DFT results

wurtzite AlN (space group P63mc), Ru on Al's site, charge -1, spin 1, about C3v symmetry, nucleus: Al with 4 N at 1.85 to 1.92 Å, 2.92 Å from the atom with the most spin, mean of 3 alike | PBEsol on HSE06 geometries (remark: the ground state is unsure; the isotropic part lacks core polarization) | isotropic ²⁷Al HFCC -1.30 MHz | axial part b of the aluminum-27 hyperfine interaction (A∥ = A_iso + 2b) 0.69 MHz
alpha-Al2O3, N_{O}-F_{O} complex, charge +1, spin 1/2, about C1 symmetry, nucleus: Al with 5 O at 1.87 to 1.99 Å and 1 N at 1.93 Å, 1.93 Å from the atom with the most spin | DD-PBE0 on HSE06 geometries (remark: the isotropic part lacks core polarization) | isotropic ²⁷Al HFCC -15.0 MHz | axial part b of the aluminum-27 hyperfine interaction (A∥ = A_iso + 2b) 2.12 MHz